Benchmark for filled skutterudite CeOs4P12

Bulk modulus: calculated: OFR2 185 GPa; PBE+D3 191 GPa; PBEsol 192 GPa; r2SCAN 188 GPa; LDA 197 GPa; rVV10 160 GPa; BLYP 144 GPa; PBE 176 GPa; r2SCAN+D3 195 GPa; PBE0 201 GPa; revPBE+D3 200 GPa; revPBE 170 GPa; B3LYP 171 GPa; PET-OMat, Reuss's bound at 300 K, on a structure that the potential relaxed and DFT didn't 165 GPa | experiment: 150 GPa (filled skutterudite, LaFe4P12 type, x-ray diffraction)
Lattice thermal conductivity at 300 K: calculated: r2SCAN 19 W/(m K) | experiment: 10.5 W/(m K) (thermal conductivity, filled skutterudite, LaFe4P12 type, 5e+19 carriers per cm³, 298 K, p-type, as-grown)
Band gap: calculated: LDA 0.21 eV; MS2 0.18 eV; SCAN 0.38 eV; revPBE+D3 0.24 eV; PBE0 0.60 eV; HSE06 0.08 eV; optB88-vdW 0.19 eV; vdW-DF3-opt2 0.23 eV; optB86b-vdW 0.24 eV; PBE 0.00 eV; r2SCAN 0.20 eV; rVV10 0.18 eV; PBEsol 0.23 eV; B3LYP 0.35 eV | experiment: 0.3 eV (optical gap, filled skutterudite, optical)
Lattice constant a: calculated: PBE 8.119 Å; r2SCAN0 8.042 Å; SCAN 8.046 Å; LAK 8.123 Å; LDA 8.009 Å; HSE06 8.052 Å; r2SCAN 8.087 Å; AM05 8.026 Å; revPBE 8.145 Å; PBEsol 8.046 Å; RPBE 8.155 Å; optB88-vdW 8.153 Å; PBE0 8.05 Å; r2SCAN+rVV10 8.074 Å | experiment: 8.063 Å (filled skutterudite, LaFe4P12 type); 8.075 Å (skutterudite)